Simulation summary

TiIr2Sn (I4/mmm, #139)
functional: r2SCAN meta-GGA
density: 14.55 g cm⁻³
average nearest-neighbor distance ⟨dNN⟩: 2.774 Å
Ir–neighbour distance averaged over the 12 closest atoms: 2.817 Å

FePdCu2 (P4mm, #99)
functional: r2SCAN meta-GGA
density: 9.521 g cm⁻³
average nearest-neighbor distance ⟨dNN⟩: 2.547 Å
unit-cell edge length a: 2.675 Å
unit-cell parameter c: 7.053 Å
mean Pd-site bond distance (CN = 12): 2.656 Å

Rb2Cs2HgP2 (R-3m, #166)
functional: r2SCAN meta-GGA
density: 3.873 g cm⁻³
average nearest-neighbor distance ⟨dNN⟩: 3.030 Å
unit-cell edge length a: 6.146 Å
unit-cell parameter c: 27.50 Å
mean Cs-site bond distance (CN = 9): 3.863 Å

AcLaTl2Se2S2 (P2/m)
functional: HSE06 hybrid DFT
density: 6.441 g cm⁻³
average nearest-neighbor distance ⟨dNN⟩: 3.051 Å
unit-cell edge length a: 7.658 Å
b lattice parameter: 4.420 Å
unit-cell parameter c: 8.028 Å
angle β between the conventional lattice vectors a and c: 109.0 deg